Computed values

Crystal	Case	Theory	Remark	Result
interface between Cd(0001) and N-terminated TaN(10−12) (tungsten carbide structure)	-	r2SCAN+rVV10	-	work of separation (WoS) 0.98 J/m²; W_adh (upper limit 2 × metal surface energy) 0.92 J/m²; Young contact angle θ_Y 0 degrees; interfacial distance 1.99 angstrom
PtIn2–diamond(100) interface	-	DFT (r2SCAN)	-	interfacial energy γ 4.75 J/m²
cubic SrPd2(100) deposited on cubic MgS(100)	-	r2SCAN+rVV10 with HSE06 band edges	this method failed a lab check: a barrier's change between two metals on one substrate	n-SBH 1.07 eV; p-SBH 2.76 eV
cubic LaZn(100) deposited on orthorhombic Bi2TeO6(010)	-	r2SCAN+rVV10 with HSE06 band edges	this method failed a lab check: a barrier's change between two metals on one substrate	n-SBH 0.50 eV; p-SBH 2.47 eV
As substituting for Si at the HfSi2(010)/Si(001) interface	1.69×10¹⁴ per cm²	hybrid DFT (HSE06)	an idealized interface; the same calculation in r2SCAN failed its lab check	electron Schottky barrier height shift, doped minus undoped -0.07 eV
I-42m Zr3GeO8(101) on P63mc BeO(11-20)	-	r2SCAN+rVV10	-	work of interfacial separation 1.34 J/m²; shortest interfacial contact distance 1.59 angstrom; dipole-induced potential shift at the interface -1.08 eV
R-3c Ti2O3(0001) on C2/m MnPS3(001)	-	r2SCAN+rVV10	this method failed a lab check: work of separation	work of interfacial separation 1.69 J/m²
R-3m CdCN2(01-12) on P4/nmm SnO(001)	-	r2SCAN+rVV10 with HSE06 band edges	-	band offset VBM(film) − VBM(substrate) -1.03 eV; band offset CBM(film) − CBM(substrate) 2.33 eV
junction between In0.125Al0.875As0.6875P0.3125 and InGaAs (25% In), coherently strained to (001)-oriented AlP0.625Sb0.375	-	HSE06 + spin-orbit coupling	-	band offset CBM(second layer) − CBM(first layer) -0.371 eV; band offset VBM(first layer) − VBM(second layer) -0.596 eV; computed energy gap of the first layer 1.870 eV; computed energy gap of the second layer 0.904 eV
AgMg(110) on Ti-ended TiB2(0001) (aluminium diboride structure)	-	r2SCAN+rVV10	-	work of separation (WoS) 3.11 J/m²; W_adh (upper limit 2 × metal surface energy) 2.18 J/m²; Young contact angle θ_Y 0 degrees; interfacial distance 2.39 angstrom
β-Ga2O3/β-Al1.25In0.25Ga0.5O3 on β-Ga2O3(−201)	-	a dielectric-dependent hybrid + spin-orbit coupling	-	band offset CBM(second layer) − CBM(first layer) 0.778 eV; computed energy gap of the first layer 5.050 eV; computed energy gap of the second layer 5.958 eV
Fm-3m HfN(100) on I-43d Th3P4(100)	-	r2SCAN+rVV10	-	shortest interfacial contact distance 2.58 angstrom; dipole-induced potential shift at the interface -0.44 eV
chalcopyrite AgAlTe2(101) on a chalcopyrite AgGaTe2(101) substrate, coincidence cell 2	-	r2SCAN+rVV10 with HSE06 band edges	not checked against measurements	band offset VBM(film) − VBM(substrate) -0.27 eV; band offset CBM(film) − CBM(substrate) 0.63 eV
interface between CuZn(110) and BaO(001) (rock salt type)	-	r2SCAN+rVV10	this method failed a lab check: a work of adhesion's change between two substrates	work of separation (WoS) 0.79 J/m²; W_adh (upper limit 2 × metal surface energy) 0.79 J/m²; Young contact angle θ_Y 121 degrees
Mo(110) on Si3N4(10−10) (β-silicon nitride structure)	-	r2SCAN+rVV10	-	interfacial distance 1.74 angstrom
rhombohedral YOF(0001)/fcc Cu(111) interface	-	r2SCAN+rVV10	an idealized interface; this method failed its lab check	inverse interfacial capacitance density in the static limit 0.5 m²/F; added EOT (electronic + ionic response) 0.2 angstrom
Fm-3m CaTe(100) on P-3m1 CaCd2Sb2(10-11)	-	r2SCAN+rVV10 with HSE06 band edges	-	band offset VBM(film) − VBM(substrate) -1.19 eV; band offset CBM(film) − CBM(substrate) 0.25 eV
junction between Si and SiGe (75% Ge), coherently strained to (001)-oriented Si	-	HSE06 + spin-orbit coupling	-	band offset CBM(second layer) − CBM(first layer) 0.272 eV; band offset VBM(first layer) − VBM(second layer) -0.787 eV; computed energy gap of the first layer 1.123 eV; computed energy gap of the second layer 0.608 eV
a-Zr0.6Pr0.4O1.8/ML WSe2 interface	-	r2SCAN with hybrid band edges	a learned potential made the glass; this method failed its lab check; 4f levels left out	conduction band offset (insulator minus the semiconductor) 2.228 eV; valence band offset (barrier for holes from the semiconductor into the insulator) 1.626 eV
interface between Au(001) and YTaO4(010) (M′-fergusonite type)	-	r2SCAN+rVV10 with HSE06 band edges	-	n-SBH 1.74 eV
a-Y0.6Hf0.4O1.7/GaN interface	-	DFT (r2SCAN)	a learned potential made the glass	density of the dielectric 6.639 g/cm³; ion-clamped dielectric constant of the insulator 3.904
cubic AlP(110)/monoclinic Zn2V2O7(021) interface	-	r2SCAN+rVV10	-	work of interfacial separation 1.60 J/m²; shortest interfacial contact distance 1.74 angstrom; dipole-induced potential shift at the interface -0.44 eV
bcc Mo(110)/orthorhombic V3B4(001) interface	-	r2SCAN+rVV10	-	work of interfacial separation 5.17 J/m²; shortest interfacial contact distance 2.45 angstrom; ΔΦ (film relative to the substrate) 0.69 eV
Y5Si3 on Si(001), with segregated Cl	-	r2SCAN with HSE06 band edges	this method failed its lab check	n-SBH 0.07 eV; p-SBH 1.05 eV